compound & space group & system & method & remark & result \\
\hline
amorphous InGaZnO4 of low density (4.75 g/cm³) & - & Ga atom (bonded to 4 O; to 5 O without the defect; 2.00 Å from the defect) at an O vacancy (charge +2; the missing O was bonded to 1 In and 2 Ga; nearest metals Ga at 1.9 Å, Ga at 2.0 Å, In at 2.4 Å, Ga at 3.3 Å and Ga at 3.5 Å) & DFT-r2SCAN & not checked against measurements; a learned potential made the glass; without the cell's charged background, about 0.2 eV higher per unit of positive charge; with the core hole its sign may differ & Ga 1s binding energy shift in the initial-state approximation, relative to the Ga mean in the pristine film 0.48 eV; initial-state gallium 1s core-electron binding energy minus that of the same atom without the defect 0.62 eV \\
α-quartz O$_{2}$Si & P3$_{2}$21 & Hf$_{\mathrm{Si}}$–H$_{\mathrm{i}}$, charge 0, spin 1/2, about C1 symmetry, nucleus: O with 1 Si at 1.60 Å and 1 Hf at 1.92 Å, 2.3 Å from the atom with the most spin & r²SCAN on HSE06 geometries & this charge is never the stable one; in a test radical the isotropic part was over 25% off the all-electron value & ¹⁷O hyperfine coupling (A$_{xx}$ + A$_{yy}$ + A$_{zz}$)/3 -45.8 MHz; A$_{dip}$(¹⁷O) (A∥ = A$_{iso}$ + 2A_dip) -7.19 MHz \\
surface reaction (CH$_{3}$)$_{3}$CN(a) → CH$_{3}$C(CH$_{2}$)(CH$_{3}$)N(a) + H(a) on the N termination of ε-TaN(10-11) & - & - & RPBE//rev-vdW-DF2 & - & activation energy (E$_{a}$) relative to the adsorbed reactant state 1.22 eV \\
gas-phase reaction CH3CHCHN(CH3)CH3 → CH3N(CH3)CHCHCH2 + H & - & - & PBE0-D3(BJ) & not checked against measurements & ΔH$_{rxn}$ at 298 K 335.8 kJ mol⁻¹; molar reaction entropy at 298 K, 1 bar 118 J/(mol K) \\
H-covered Si(100)-p(2×1) with all dimers doubly occupied (one H per dimer Si) & - & F atom (bonded to Si of the surface; one of 2 alike) of reacted NF3 (split into FN (on Si) and 2 × F (on Si)), coverage = 0.85/nm2 & HSE06 ΔSCF on r²SCAN+rVV10 geometries & other products may be lower & F 1s XPS binding energy referred to the vacuum level of the surface before adsorption and calibrated to a single measured peak 690.87 eV \\
bond scission of adsorbed CH$_{3}$C(C)C(C)CH$_{2}$ that gives CH$_{3}$C(C)C(C)CH* and H* on ruthenium (10-11) & - & - & r²SCAN+rVV10//rev-vdW-DF2 & not checked against measurements & Δ$_{r}$E for separately adsorbed species -0.06 eV \\
gas-phase dissociative electron attachment e⁻ + Ru(allyl)I(CO) → Ru(allyl)(CO)⁻ + I & - & - & B2GP-PLYP-D3(BJ)//ωB97X-D3(BJ) & not checked against measurements; a ground state's spin is unsure & thermochemical reaction threshold ΔE(0 K) 1.71 eV \\
gaseous RuOBr3 & - & name: tribromooxoruthenium & ωB97X-D3(BJ) & - & least positive Hirshfeld spin population of any bromine atom 0.02; maximum Hirshfeld atomic spin population for Br 0.08 \\
individual ruthenium adatom on a two-monolayer pseudomorphic iridium film on Rh(111) & - & - & DFT-PBEsol & functionals disagree on its spin; the added element's arrangement is assumed & nearest-neighbor Ir distance at the lowest-energy site 2.42 Å; vertical adatom height in the most favourable adsorption site, referenced to the clean surface's outermost atom 1.85 Å; net Bader charge at the lowest-energy adsorption site 0.25 e; absolute value of the Hirshfeld-projected spin moment on the adatom, most stable site 1.26 μB; ΔE(hcp − fcc) -0.108 eV \\
H2 adsorbed on Ir(111) precovered with 1.2 (EtCp) per nm² & - & 1.61 nm² cell & RPBE//rev-vdW-DF2 & the same calculation in rev-vdW-DF2 missed its lab check on clean surfaces; the clean surface's cell may differ in width & adsorption energy difference from the bare surface (positive if weaker) -0.01 eV \\
elementary step CH$_{2}$NCH* → CH$_{2}$NC* + H* at the Ni/Si-terminated (111) surface of NiSi & - & - & optB88-vdW//rev-vdW-DF2 & the same calculation in rev-vdW-DF2 missed its lab check & activation energy (E$_{a}$) relative to the adsorbed reactant state 1.16 eV \\
aqueous cleavage of the Ge-N bond of Ge(OH)3-NHGeH3 (a cluster model of germanium oxynitride) by H3PO4 & - & plus 3 explicit H2O, etchant conc. 1 M, proceeding associatively & B3LYP-D4/C-PCM & this method missed its lab check & Gibbs free energy rise ΔG (25 °C, between the two barrier-defining points of ωB97M-V) 42.8 kJ mol⁻¹ \\
2L SnS$_{2}$ with parallel AbC BcA stacking & - & atomic planes listed from the bottom, A/B/C for anions and a/b/c for cations & r²SCAN+rVV10 & not checked against measurements & VBM with respect to the top-side vacuum level (at 0.32 of the way from Γ to M) -7.091 eV; layer 1 contribution to the VBM (layers counted from the bottom) 50 %; layer 2 contribution to the VBM (layers counted from the bottom) 50 %; CBM at M vs. vacuum (top surface) -5.355 eV; share of the CBM partial charge density in layer 1 from the bottom 50 %; share of the CBM partial charge density in layer 2 from the bottom 50 % \\
freestanding (100)-oriented tetragonal ZrO$_{2}$ (P42/nmc) thin film with a thickness of 8 cation layers & - & hkl for a 3.6 × 3.6 × 5.2 Å cell, adsorbate-free, in-plane cell optimized, areas quoted as cleaved & r²SCAN+rVV10 & not checked against measurements; the film left that phase as it relaxed, and what it became depends on the search & lower principal in-plane strain from the bulk's lattice (positive if tensile) -5.34 %; higher principal in-plane strain from the bulk's lattice (positive if tensile) 4.04 %; energy gained by relaxing the in-plane lattice 113.6 meV per cation \\
isolated neutral Mn–Os atom pair & - & lowest-lying electronic state obtained & scalar-relativistic r²SCAN & - & energy of the second-lowest electron configuration found relative to the lowest at r = 1.4 Å 0.76 eV; energy of the second-lowest electron configuration found relative to the lowest at r = 1.5 Å 0.75 eV; energy of the second-lowest electron configuration found relative to the lowest at r = 1.6 Å 0.58 eV; energy of the second-lowest electron configuration found relative to the lowest at r = 1.8 Å 0.13 eV; energy of the second-lowest electron configuration found relative to the lowest at r = 2 Å 0.02 eV \\
O_i near the a-HfO$_{2}$/a-InGaZnO$_{4}$ interface & - & 0.5 Å into the amorphous HfO2 from interface 1, bonded to 1 Hf + 1 O + 1 Zn at charge 0, bonded to 1 Hf + 1 In + 1 Zn at charge -2, Fermi level at the VBM of amorphous InGaZnO4, against O2 molecules & HISS & one site in one model; includes a wider rearrangement of the stack; not converged with the cell's size; its depth differs with its charge; not checked against measurements & ΔH$_{f}$ (q = -2) 5.21 eV \\